crystal, case, theory, remark, instantaneous slab kinetic energy (t = 17.8 fs) [eV], instantaneous slab kinetic energy (t = 24.7 fs) [eV], instantaneous slab kinetic energy (t = 27.4 fs) [eV], instantaneous slab kinetic energy (t = 30 fs) [eV], instantaneous slab kinetic energy (t = 35.1 fs) [eV], instantaneous slab kinetic energy (t = 75.3 fs) [eV]
pristine tungsten (100) surface, "one impact of a neutral 15 eV He atom, incident along the normal, on a line that passes 0.35 Å from W 1.5 Å below the top and 1.87 Å from W 3.1 Å below the top, slab at 0 K, depths below the host's highest atom, negative above it", r2SCAN molecular dynamics, "one trajectory, not a mean", 0.86, 1.38, 1.35, 1.29, 1.14, 0.33